DFT results

PET-OMat-S (machine-learned potential) run on La4AuBr5 (C2/m), (010) surface, 6.1 Å film finished: specific surface energy = 0.4 J/m²
PBEsol+D3(BJ) run on antifluorite Li₂O, (110) facet, 14.6 Å thin film (remark: doubtful: it includes the strain energy of another functional's geometry) finished: specific surface energy = 1.6 J/m²
HSE06 run on MnAgSe₂ (R3m, rhombohedral), (112̄0) facet, 5.5 Å thin film (remark: not the ground state; doubtful: it includes the strain energy of another functional's geometry) finished: specific surface energy = 0.3 J/m²
HSE12s run on AgTi₃Te₆ (R3̄, rhombohedral), (112̄0) facet, 9.8 Å thin film (remark: doubtful: it includes the strain energy of another functional's geometry) finished: specific surface energy = 0.3 J/m²
PBEsol run on Co3CuAl2 (P3m1), (11-20) surface, 5.2 Å film finished: specific surface energy = 1.9 J/m²
PBEsol run on Ni₂PtSi₄ (R3̄m, rhombohedral), (112̄0) facet, 7.3 Å thin film finished: specific surface energy = 1.8 J/m²
HSE06 run on Zr₃Sc₂C₄ (C2/m, monoclinic), (110) facet, 12.5 Å thin film (remark: doubtful: it includes the strain energy of another functional's geometry) finished: specific surface energy = 2.9 J/m²
LDA run on SnZn₂As₃ (Cc, monoclinic), (010) facet, 18.3 Å thin film (remark: doubtful: it includes the strain energy of another functional's geometry) finished: specific surface energy = 0.8 J/m²
r²SCAN run on Nb₅Te₄ (I4/m, tetragonal), (101) facet, 3.4 Å thin film finished: specific surface energy = 1.1 J/m²
PBEsol run on Ca₃STe₂ (P6₃/mmc, hexagonal), (101̄0) facet, 3.7 Å thin film finished: specific surface energy = 0.7 J/m²
HSE06 run on KTe (P63/mmc), (11-20) surface, 13.9 Å film finished: specific surface energy = 0.2 J/m²
PET-OMAD-S (machine-learned potential) run on Y2ScAu (Imm2), (100) surface, 3.6 Å film finished: specific surface energy = 1.2 J/m²
r2SCAN+D3(BJ)-ATM run on Ba₄SiCl₄ (C2/m, monoclinic), (110) facet, 13.2 Å thin film finished: specific surface energy = 0.5 J/m²
PBEsol run on PdCo₅ (P4/mmm, tetragonal), (110) facet, 5.4 Å thin film finished: specific surface energy = 2.6 J/m²
r²SCAN run on GaZn₂LaGe (Imm2, orthorhombic), (010) facet, 6.4 Å thin film finished: specific surface energy = 1.0 J/m²
PBEsol run on MnSrF₆ (R3̄m, rhombohedral), (112̄0) facet, 3.6 Å thin film finished: specific surface energy = 0.2 J/m²